| Formula | Symmetry | Case | Functional | Remark | Isotropic component of the ⁹¹Zr hyperfine tensor [MHz] |
|---|---|---|---|---|---|
| monoclinic zirconium dioxide | - | complex of a C atom occupying an O lattice site and a Sr atom occupying a Zr lattice site, charge -1, spin 1/2, on the O site with 3 Zr at a mean 2.09 Å, about C1 symmetry, nucleus: Zr with 7 O at 2.05 to 2.27 Å, 3.13 Å from the atom with the most spin | HSE | the isotropic part is numerically unsure by about 3 MHz; the isotropic part lacks core polarization | -15.1 |
| HfZrO4 | Pc | Al on Zr's site next to interstitial H, polar orthorhombic phase, Hf and Zr in alternate (001) planes, charge -1, spin 1/2, about C1 symmetry, nucleus: Zr with 7 O at 2.09 to 2.48 Å, with the most spin | HSE | hardly checked against measurements for such a metal; this charge is never the stable one; much of the isotropic part may be the PAW potential's error; the isotropic part is numerically unsure by about 3 MHz; the orbital term is left out, and may be large; the isotropic part lacks core polarization | 72.5 |